Computed values

According to PBE0-D3(BJ), gaseous Y(NMe2)3 has a d(Y-N), centre to ligand of 2.154 Å, a partial charge on the central Y from IAO population analysis of 1.27 e and a QTAIM charge on the central Y of 2.08 e.
According to PBE0-D3(BJ), gaseous Y(NiPr2)3 has a d(Y-N), centre to ligand of 2.187 Å, a partial charge on the central Y from IAO population analysis of 1.20 e and a QTAIM charge on the central Y of 2.11 e.
According to PBE0-D3(BJ), gaseous Y(triaz)3 (triaz: 1,3-diisopropyltriazenido) has a d(Y-N), centre to ligand of 2.353 Å, a partial charge on the central Y from IAO population analysis of 1.23 e and a QTAIM charge on the central Y of 2.24 e.